Formula  Space group  System  Functional  E$_{form}$ [eV]
Si2N2O  Cmc21  neutral Si vacancy, 30-atom cell, from the pure elements  DFT-PBEsol  13.27